Calculated properties

compound & method & remark & result \\
\hline
single Mo adatom on bare C54-TiSi2(001) & r2SCAN+rVV10 & the adatom is metastable, as it's lower once it enters or rearranges the surface; the thin slab distorts; the surface is metastable, as it has a lower form & shortest interatomic distance to Si at the equilibrium adsorption site (lowest in energy) 2.37 Å; vertical adatom height in the most favourable adsorption site, referenced to the clean surface's outermost atom 1.66 Å; Bader charge in the ground-state adsorption site -0.24 e; absolute value of the Hirshfeld-projected spin moment on the adatom, most stable site 0.38 μB \\
a single Pd adatom on bare CoSi2(111), ending in a Si-Co-Si trilayer & r2SCAN+rVV10 & - & shortest distance to an Si atom at the transition state of the lowest-barrier hop 2.38 Å; adatom z coordinate at the saddle point of the easiest hop, with the clean surface's topmost atom at z = 0 1.54 Å; Bader charge at the saddle point of the lowest-barrier hop -0.33 e; Hirshfeld spin moment (absolute value) of the diffusing adatom at the top of the lowest hopping barrier 0.00 μB \\